clean W(110), reaction Mo(MeCp)(CO)2(NO) → O* + C8H7MoNO2* (Mo(MeCp)(CO)2(NO) = dicarbonyl(methylcyclopentadienyl)(nitrosyl)molybdenum) at a full inhibitor layer of (dimethylamino)trimethylsilane (bound by SiMe3(NMe2) → SiC5H14N* + ½ H2; 2.0 per nm²), less one molecule per cell,, 1.48 nm² supercell, gas pressure 10 Pa | transition-state theory on r2SCAN+rVV10 (remark: not checked against measurements; an upper limit; with estimated vibrations) | log10 of the reaction probability per collision (250 °C): 0.0
AlN (aluminium nitride) (P6_3mc, no. 186), wurtzite-type, pure shear stress on (0001) along [1-100] added to a fixed isotropic tension of 2 GPa, cell otherwise relaxed, stress and strain taken from the prestressed state | RPBE | true shear stress (at 1.4% shear strain): 1.53 GPa | true shear stress (at 3.5% shear strain): 3.81 GPa | true shear stress (at 7% shear strain): 7.43 GPa | true shear stress (at 10.5% shear strain): 10.7 GPa | true shear stress (at 14% shear strain): 13.5 GPa | true shear stress (at 17.5% shear strain): 15.9 GPa
β-trisilicon tetranitride, defect pair of a H interstitial defect and a H interstitial defect (H_i–H_i), ground-state structure at each charge state q | DFT (r2SCAN) (remark: the pair may not be bound; not checked against measurements) | transition level above valence band (+2/0): 0.67 eV | pressure coefficient of the transition level's height above the valence band (+2/0): -11 meV/GPa | pressure coefficient of the transition level's depth below the conduction band (+2/0): 25 meV/GPa
Si3≡C• dangling bond near the SiO2/4H-SiC polar-face interfaces, model 3, 0.9 Å into the 4H-SiC from its (000-1) carbon-face interface with SiO2 (interface 2) | hybrid DFT (HSE06) (remark: one site in one model; this method failed its lab check) | transition level above valence band of 4H-SiC (0/-1): 1.96 eV
H-precovered Si(001)-(2×1), reaction site excepted, with one Ga atom in the subsurface directly under the site, reaction SiHCl3(g) → SiHCl2* + Cl* (dissociative adsorption) at the two atoms of one dimer (bare Si and bare Si), 2.36 nm² surface cell | RPBE//r2SCAN+rVV10 (remark: r2SCAN+rVV10 missed its lab check on barriers) | activation barrier (from the adsorbed state): 0.46 eV | transition-state energy (relative to the separated reactants): 0.73 eV | reverse barrier: 1.79 eV | overall barrier (largest rise from any state to a later one): 0.73 eV
N_O in a-InGaZnO4, O site with Zn–O = 1.97 Å and In–O = 2.06, 2.20, 2.21 Å before defect formation | DD-PBE0 (remark: a learned potential made the glass; not checked against measurements, and a related check on crystals missed; one site in one model) | reaction energy of filling the O vacancy (negative if favourable) (from ½N2, charge 0 when empty and -1 when filled, Fermi level at the conduction band minimum): 0.21 eV | reaction energy of filling the O vacancy (negative if favourable) (from ½N2, charge +2 when empty and -1 when filled, Fermi level at the conduction band minimum): -1.12 eV
O interstitial at the 48.9° asymmetric Σ51 (1 -4 0)/(-10 -2 7) grain boundary in bcc Mo, rank 89 among 121 sites, lowest MLIP energy first, solute density 0.81 nm⁻² | DFT (PBEsol) (remark: not checked against measurements) | segregation energy from its most stable site in bulk Mo (negative if bound): -0.80 eV
third transition state in the aqueous cleavage of the Si-O bond of Si(OH)3-OGa(OH)2(H2O) (a cluster model of a silicate of Ga) by acid hydrolysis with H3O⁺, 3 further explicit waters, etchant at 1 mol/L, associative path; at this point: Si-O breaks | ωB97M-V/SMD//B3LYP-D4 | Si-O Wiberg bond order (bond to the leaving group): 0.22 | intrinsic atomic orbital charge on the central Si: 1.92 e | intrinsic atomic orbital charge on the leaving O: -0.84 e
the gas-phase dissociative electron attachment e⁻ + ZrCl3(NC4H8) → ZrCl2(NC4H8) + Cl⁻, ligand: pyrrolidino | B2GP-PLYP-D3(BJ)//ωB97X-D3(BJ) (remark: not checked against measurements) | thermochemical threshold energy at 0 K: 1.57 eV
otherwise H-covered Si(001)-2×1 with unrebonded SB steps, reaction Cl* + H* → HCl(g) (recombinative desorption) at two neighbouring atoms of a step's edge (Ge-Cl and Ge-H), 4.73 nm² cell | r2SCAN+rVV10 (remark: the saddle may be that of another motion) | Cl-H distance at the transition state (a bond that the reaction forms): 1.30 Å | Ge-H distance at the transition state (a bond that the reaction breaks): 3.60 Å | Ge-Cl distance at the transition state (a bond that the reaction breaks): 2.70 Å | lower bound on the transition state's imaginary frequency: 263 cm-1
Al at the (11-23)[1-100] symmetric tilt grain boundary in hcp Ru, substituting on the most open Ru site, one solute atom per 0.83 nm² | DFT (r2SCAN) (remark: this method missed its lab check) | segregation energy from a substitutional site in bulk Ru (negative if bound): -0.79 eV
gas-phase dissociative ionization e⁻ + GeMe(NH2)2 → Ge(NH2)2 + CH3⁺ + 2 e⁻ | r2SCAN-D4//ωB97X-D3(BJ) (remark: not checked against measurements) | thermochemical threshold energy at 0 K: 11.16 eV
reaction SiCH3* → CH3* + Si* on Si-terminated TiSi(210) (axes b < c < a) | rev-vdW-DF2 | C-Si distance in the transition state (breaking bond): 2.72 Å | magnitude of the transition state's imaginary frequency (rigid slab): 159 cm-1 | net Bader charge on the adsorbate in the transition state: -0.43 e | zero-point correction to the forward barrier: -0.07 eV
monoclinic zirconium oxide, O self-interstitial (O_i), charge 0, on the O site with 3 Zr at 2.05 to 2.16 Å, atom: O with 1 O at 1.48 Å and 3 Zr at 2.20 to 2.39 Å, part of the defect | r2SCAN ΔSCF (remark: such values missed their lab check) | core-level O 1s binding-energy shift (relative to the mean over O's sites in the perfect crystal): 2.34 eV | initial-state part of the O 1s shift (relative to the mean over O's sites in the perfect crystal): 2.29 eV | final-state (screening) part of the O 1s shift (relative to the mean over O's sites in the perfect crystal): 0.05 eV
Si(111) with one H bonded to every outermost Si atom, etch step (*Si)SiF3 + H2O2(g) → *Si(OH) + SiF3(OH)(g) (H2O2 breaking the last Si-Si back bond; once the site has reacted with 2 HF), 1.15 nm² surface cell | HSE06-D3(BJ)//r2SCAN+rVV10 (remark: r2SCAN+rVV10 missed its lab check on barriers; a lower path may exist) | activation barrier (from the adsorbed state): 1.14 eV | transition-state energy (relative to the separated reactants): 0.89 eV | reverse barrier (from the adsorbed products): 6.37 eV | overall barrier (largest rise from any state to a later one, desorption included): 1.14 eV
gas-phase dissociation Rh(MeCp)(C4H6) → Rh(C4H6) + MeCp, ligand: butadiene | B2GP-PLYP-D3(BJ)//ωB97X-D3(BJ) (remark: not checked against measurements) | bond dissociation energy at 0 K: 4.81 eV
amorphous ternary oxide containing indium and zinc in a mole ratio of 1 to 5, O atom (bonded to 1 In and 3 Zn; 3.90 Å from the defect) at an O vacancy (charge +2; the missing O was bonded to 4 Zn; nearest metals Zn at 1.9 Å, Zn at 2.3 Å, Zn at 2.3 Å, Zn at 2.6 Å and Zn at 3.1 Å) | DFT (r2SCAN) (remark: not checked against measurements; a learned potential made the glass; without the cell's charged background, about 0.2 eV higher per unit of positive charge; with the core hole its sign may differ) | initial-state O 1s binding-energy shift (relative to its element's mean in the defect-free film): 0.36 eV | initial-state O 1s binding-energy shift (relative to the same atom without the defect): -0.20 eV
Si2ON2 (disilicon dinitride oxide) (Cmc2_1, no. 36), Se dopant on a N site (Se_N), Δμ_i = 0 for all elements, relative to the elemental phases | rev-vdW-DF2 with HSE06 band edges (remark: not converged with the cell's size; not checked against measurements) | formation energy with Fermi level in mid gap: 4.79 eV | most stable charge with Fermi level in mid gap: 1 e
OH-terminated α-cristobalite SiO2(101) bearing 4.9 single Si–OH groups per square nanometer, surface O atom (bonded to Si, and to Hf of the adsorbate; 0.2 Å above the adsorbate-free surface's top heavy atom) beside reacted Hf(NEt2)4 (turned into C16H41HfN4 (with H from the slab, on O)), surface concentration Γ = 0.61 nm⁻² | HSE06 ΔSCF on r2SCAN+rVV10 geometries (remark: its lab check passed, but had no case like this; other products may be lower) | core-level O 1s binding energy (from the vacuum level of the adsorbate-free surface, calibrated to one measured line): 535.43 eV | core-level O 1s binding-energy shift (relative to the substrate's own line): -2.52 eV
clean Co(0001), reaction Ru(tmm)(CO)3 → Ru(tmm)(CO)2* + CO* (Ru(tmm)(CO)3 = tricarbonyl(trimethylenemethane)ruthenium) at a full inhibitor layer of acetic acid (bound by AcOH → C2H3O2* + ½ H2; 6.8 per nm²), 1.47 nm² supercell, gas pressure 10 Pa | transition-state theory on rev-vdW-DF2//r2SCAN+rVV10 (remark: not checked against measurements; a structure isn't fully relaxed; a surface atom is drawn up, over an unknown barrier; from a constrained structure, not a true saddle; the inhibitors move aside, over an unknown barrier; with estimated vibrations) | log10 of the rate constant of the reaction from the adsorbed state in s⁻¹ (250 °C): -19.8
gaseous SnBr3, name: tin tribromide | r2SCAN-D4//ωB97X-D3(BJ) (remark: not checked against measurements) | vertical ionization energy: 9.01 eV | adiabatic ionization energy: 8.34 eV | vertical electron affinity: 3.17 eV | adiabatic electron affinity: 3.90 eV | anion vertical detachment energy: 4.19 eV
reaction Al(C2H5)(hfac)* → Al(C2H5)* + hfac* on Al-terminated θ-CuAl2(001), hfac: hexafluoroacetylacetonate | rev-vdW-DF2 (remark: this method missed its lab check; no saddle was found on the path) | energy of the proposed path's top above the adsorbed reactant: 1.25 eV
amorphous Al2O3 surface with OH at an areal density of 7.2 nm⁻², C atom (in C12H33HfN4; bonded to 3 H and C; 1.1 Å above the adsorbate-free surface's top heavy atom) of reacted Hf(NEtMe)4 (turned into C12H33HfN4 (with H from the slab, on O)), surface concentration Γ = 0.45 nm⁻² | r2SCAN ΔSCF on r2SCAN+rVV10 geometries (remark: not checked against measurements; one small patch, and a learned potential made the glass; the surface is metastable, as it has a lower form; other products may be lower) | core-level C 1s binding-energy shift (relative to C bonded to 3 H and C in gaseous Hf(NEtMe)4): 0.35 eV | initial-state part of the C 1s shift (relative to C bonded to 3 H and C in gaseous Hf(NEtMe)4): 1.16 eV | final-state (screening) part of the C 1s shift (relative to C bonded to 3 H and C in gaseous Hf(NEtMe)4): -0.81 eV
TaRhSi (Pnma, no. 62), r2SCAN-relaxed structure, b < a < c | r2SCAN + SOC | product ρλ of resistivity and mean free path (constant mean free path, along a): 63.2 ×10⁻¹⁶ Ω m² | product ρλ of resistivity and mean free path (constant mean free path, along b): 45.2 ×10⁻¹⁶ Ω m² | product ρλ of resistivity and mean free path (constant mean free path, along c): 65.4 ×10⁻¹⁶ Ω m² | product ρλ of resistivity and mean free path (constant mean free path, from the conductivity's mean over directions): 56.3 ×10⁻¹⁶ Ω m²
amorphous oxide with a metal composition of In:Ga:Zn = 2:1:2, Zn atom (neighbours O at 1.97, 2.03, 2.03 and 2.09 Å; nearest metal In at 2.90 Å; 2.15 Å from the defect) at an O vacancy (charge +2; the missing O was bonded to 1 Ga and 3 Zn; nearest metals Ga at 2.1 Å, Zn at 2.2 Å, Zn at 2.3 Å, Zn at 2.7 Å and Zn at 3.2 Å) | DFT (r2SCAN) (remark: such values missed their lab check; a learned potential made the glass; includes a lasting rearrangement of the glass) | quadrupole coupling C_Q of ⁶⁷Zn: -17.6 MHz | field-gradient asymmetry η: 0.81
Zn (single atom) / free-standing pristine 1L 1H-WS2 | rev-vdW-DF2 on r2SCAN+rVV10 geometries (remark: the same calculation in r2SCAN+rVV10 missed its lab check) | binding energy (at its deepest site, against the free atom, positive if bound): 0.14 eV | energy relative to the free atom (at the transition state for passing through): 6.61 eV
c-boron nitride, nitrogen–boron divacancy (V_N–V_B), charge +2, spin 1, about C3v symmetry, nucleus: N with 3 B at 1.52 to 1.53 Å, with the most spin, mean of 3 alike | DD-PBE0 on HSE06 geometries | isotropic ¹⁴N hyperfine coupling a: 26.1 MHz | axial ¹⁴N hyperfine coupling b (A∥ = a + 2b): 14.5 MHz | quadrupole coupling eQVzz/h of ¹⁴N: 1.86 MHz | net spin on the atom (in its Voronoi cell): 0.541 electrons
bilayer of a-HfO2 on top of a-InGa3Zn2O8, O atom (bonded to 2 Ga at 1.79 to 1.89 Å and 1 In at 2.09 Å; 2.0 Å into the amorphous InGa3Zn2O8 from the interface) in a stack | HSE06 ΔSCF (remark: atoms' shifts narrowly missed their lab check; one small model of the interface) | core-level O 1s binding-energy shift (relative to the mean line inside the amorphous InGa3Zn2O8): -0.06 eV
amorphous oxide with a metal composition of In:Ga:Zn = 5:1:3, In atom (neighbours O at 2.10, 2.12, 2.13, 2.13 and 2.17 Å; nearest metal Zn at 2.94 Å; 2.32 Å from the defect) at an O vacancy (charge +2; the missing O was bonded to 2 In, 1 Ga and 1 Zn; nearest metals In at 2.3 Å, In at 2.3 Å, Zn at 2.5 Å, Ga at 2.9 Å and In at 3.3 Å) | LAK on r2SCAN geometries (remark: such values missed their lab check, which had only other elements; a learned potential made the glass; the structure isn't a minimum in HSE06; includes a lasting rearrangement of the glass) | quadrupole coupling C_Q of ¹¹⁵In: 255 MHz | field-gradient asymmetry η: 0.33
F⁻ + GeH2Cl⁺ ion-pair channel of gas-phase GeH2FCl under electron impact | B2GP-PLYP-D3(BJ)//ωB97X-D3(BJ) (remark: not checked against measurements) | thermochemical threshold energy at 0 K: 9.96 eV
beta-moly disilicide, B interstitial defect (B_i), growth conditions chosen to minimise the dopant's formation energy, B chemical potential -0.05 eV referenced to the element | r2SCAN with HSE06 band edges (remark: an unsure finite-size correction; a lower state may be missing; not checked against measurements) | formation energy with Fermi level at valence band top (charge +3): 3.01 eV | formation energy with Fermi level in mid gap: 3.82 eV
gaseous CClBr2, name: dibromochloromethyl radical | binary-encounter-Bethe (BEB) theory on Hartree-Fock orbitals with an ωB97M-V threshold (remark: not checked against measurements) | electron-impact ionization rate coefficient (Maxwellian electrons, kT = 2 eV): 3.8e-16 m³/s | electron-impact ionization rate coefficient (Maxwellian electrons, kT = 3 eV): 2.9e-15 m³/s | electron-impact ionization rate coefficient (Maxwellian electrons, kT = 5 eV): 1.8e-14 m³/s | electron-impact ionization rate coefficient (Maxwellian electrons, kT = 10 eV): 9.1e-14 m³/s